DFT results

| Crystal | Symmetry | Case | Method | Result |
|---|---|---|---|---|
| Ca$_{3}$ZnTaNbO$_{9}$ | P3m1 | - | GW (G₀W₀@r2SCAN) | theoretical E$_{gap}$ 5.14 eV |
| BNH5Br | Cmc21 | - | rev-vdW-DF2 | median optical transition energy 9.100 eV |
| wolframite-type nickel molybdate | - | -3% biaxial strain in the (001) plane | SevenNet-l3i5 (machine-learned potential) | elastic strain energy 12.99 meV/atom; average in-plane normal stress (+ tensile, − compressive) -6.492 GPa |
| Al$_{2}$PAs | P$\bar{4}$m2 | - | PBEsol+D3(BJ) | theoretical minimum direct band gap 1.290 eV |